DFT results

SnSi5C6 [P3m1], at 4.5 GPa; DFT-PBEsol; change in volume -2.115 %
tetragonal KLaCr2O6 [P4/mmm], at 8 GPa; DFT-PBE; change in volume -4.082 %
hexagonal MnGa2SiO6 [P-6m2], at 9 GPa; DFT-PBEsol; change in volume -5.691 %
Hf2Nb2VC5 [R3m], at 1.5 GPa; DFT-PBEsol; change in volume -0.506 %
trigonal ordered Ga0.5Al0.5P [P3m1], at 2 GPa; DFT-PBE; change in volume -2.354 %
tetragonal ScTaO4 [P-4m2], at 10 GPa; DFT-PBEsol; change in volume -4.510 %
HfZrSnS6 [P3m1], at 4 GPa; DFT-PBE; change in volume -5.052 %
trigonal SnCSi2O8 [P3m1], at 6 GPa; DFT-PBEsol; change in volume -3.910 %
rhombohedral TiBiFe2O6 [R3], at 9 GPa; DFT-PBE; change in volume -5.721 %
hexagonal TaVCo6 [P-6m2], at 4 GPa; DFT-r2SCAN; change in volume -1.426 %
trigonal LaScO3 [P3m1], at 3 GPa; DFT-r2SCAN; change in volume -2.340 %
trigonal Ge5C7 [P3m1], at 2 GPa; rVV10; change in volume -1.857 %
ReAsF [P-6m2], at 1 GPa; PBE+D3(BJ); change in volume -1.268 %
tetragonal K2BaGeO4 [I-4], at 3 GPa; DFT-PBEsol; change in volume -10.74 %
rhombohedral Ru2CoPdSi8 [R3m], at 9 GPa; DFT-PBEsol; change in volume -4.615 %
trigonal ordered PbHgS1.5Se0.5 [P3m1], at 1.5 GPa; DFT-PBEsol; change in volume -3.357 %